Within HISS+SOC, the (110) surface plane of BaSrMgAs2 in Cmc21 (13.1-Å-thick slab) is found to have an electron affinity of 1.7 eV.

Within HISS, a slab model of the (110) surface of TiPt (around 8 angstroms thick, outermost platinum swapped out for nickel) is found to have a calculated E_g of 0.0 eV.

The (101) surface plane of RhNi4Al5 in P4/mmm (8.5-Å-thick slab) was studied in DFT (PBEsol), where its calculated E_g equals 0.0 eV.

The (100) surface plane of MgCu2SiS4 in I-42m (10.8-Å-thick slab) was studied in DFT (PBEsol), where its E_vac − E_VBM equals 5.8 eV.

A substitutional iron impurity at the boron site in Mg3BN3 in P4/mmm (1 out of 8) was studied in TASK, where its net spin magnetisation per cell equals 1 Bohr magnetons and its largest on-site spin moment equals 2.762 Bohr magnetons.

Within BEEF-vdW, Pt2Cu in R-3m (remark: doubtful: it includes the strain energy of another functional's geometry) is found to have a ΔH_f of -0.1 eV per atom.

Within r2SCAN meta-GGA, WPt8 in I4/mmm is found to have a cell parameter a of 8.385 angstrom and a unit-cell parameter c of 3.909 angstrom.

A two-dimensional (2D) nanosheet of TaNbAgS4 in P3m1 (layer count 1) was studied in HSE06+D3(BJ) (remark: doubtful), where its workfunction equals 6.0 eV.

Within optB88-vdW, a neutral vacant selenium site (site 2 of 2) in Sc4GeTeSe2 in P2/m (supercell size: 32 atoms) is found to have an electronic density of states near the Fermi level (within about 0.4 eV) of 0.500 states/eV per atom.

The (100) surface of LuPb2 in I4/mmm (7.7 Å film) was studied in r2SCAN meta-GGA, where its workfunction equals 3.7 eV.

The (10-10) surface plane of Sc4PtNi2Au in R-3m (3.9-Å-thick slab) was studied in HSE06 hybrid DFT, where its workfunction equals 3.1 eV.

Within DFT (PBEsol), Ti2Ag in I4/mmm is found to have an electronic density of states near the Fermi level (within about 0.4 eV) of 0.816 states/eV per atom.